Crystal & Symmetry & Case & Theory & Remark & Result \\
\hline
PtZn₇ intermetallic & #225 & (110)-plane biaxial strain: +0.5% & WC & doubtful: the k-mesh, or the interpolation on it, may be too coarse & energy difference ΔE with respect to the unstrained lattice 0.288 meV/atom; mean biaxial stress (tension positive) 0.703 GPa \\
ScAuIn₅ intermetallic & #123 & under uniaxial strain of -2% in the [001] direction & GGA-PBEsol & - & electronic density of states near the Fermi level (within about 0.2 eV) 0.442 states/eV per atom; energy difference ΔE with respect to the unstrained lattice 1.879 meV/atom; longitudinal stress in uniaxial tension (+) or compression (−) -1.326 GPa \\
TaMoCo₅Ni intermetallic & #123 & - & GGA-PBEsol & - & electronic density of states near the Fermi level (within about 0.2 eV) 0.817 states/eV per atom; spin polarisation near the Fermi level -3.73 %; largest local magnetic moment (spin contribution) 0.240 μ_B \\
Pd₂Cu₇Sn₃ intermetallic & #44 & - & MACE-MPA-0 (machine-learned potential) & - & shear modulus (VRH average) 35.23 GPa; modulus of elasticity (Hill average) 96.20 GPa; Poisson's ratio from the Hill-averaged bulk and shear moduli 0.365; polycrystalline longitudinal sound velocity 4.187 km s⁻¹; isotropic aggregate VS 1.929 km s⁻¹; Debye temperature derived from elastic moduli 263.4 K \\
C4H7BrAtNS2 & Cc & - & r²SCAN & - & volume per atom 15.2 Å3/atom \\
Al2B2P3Sb & R3m & - & DFT-LDA & - & electron effective mass 0.36 m_e \\
NbFe2Au8 & C2/m & - & r²SCAN & - & volume per atom 16.7 Å3/atom \\
Rb4K8SbAsBi2 & Imm2 & at 2 GPa & HSE & - & theoretical band gap 0.68 eV \\
Pb₂AlTaO₆ (lead aluminum tantalum oxide) & #123 & P4/mmm ordering, 67% unlike pairs & GGA-PBEsol & - & volume per atom 12.1 Å3/atom \\
CuCd₂GaS₄ (copper cadmium gallium sulfide) & #31 & - & evGW@r²SCAN & - & theoretical band gap 1.65 eV \\
HfTa₂VO₈ (hafnium tantalum vanadium oxide) & #21 & pressurized to 6 GPa & MS2 & - & magnetic moment 0.22 Bohr magnetons per atom \\
Na₂ScTiS₄ (sodium scandium titanium sulfide) & #10 & - & PBEsol+DMFT & - & largest local d moment surviving at long times in the paramagnet 0.777 μ_B; max. instantaneous d moment 1.500 μ_B; m*/m_band 2.222 \\
Rb₂BaZn₂S₄ (rubidium barium zinc sulfide) & #12 & - & r²SCAN & - & Debye temperature derived from elastic moduli 213.7 K \\
C₄H₉PO₄Se & #7 & - & rVV10 & - & mh* (harmonic average over directions) 1.438 m_e \\
Ru₄Ni₅ intermetallic & #139 & - & r²SCAN & - & volume per atom 11.9 Å3/atom \\
Sc2ZrIn & P4/mmm & - & MS0 & - & electronic density of states near the Fermi level (within about 0.2 eV) 0.838 states/eV per atom; Fermi velocity averaged over the Fermi surface 3.290 10⁵ m/s \\